Computed values

Calculations on ordered Cs0.5K0.5CdAs0.75P0.25 (Cm, No. 8) with HSE06 (remark: doubtful: it includes the strain energy of another functional's geometry) yield a mixing energy relative to CsKCd2P2 and CsKCd2As2 in the P-3m1 structure of 2.212 meV per atom. With vdW-DF2, we obtain for ordered Cs0.5K0.5CdAs0.5P0.5 (C2/m, No. 12) (remark: doubtful: it includes the strain energy of another functional's geometry) a mixing energy relative to CsKCd2P2 and CsKCd2As2 in the P-3m1 structure of 2.093 meV per atom.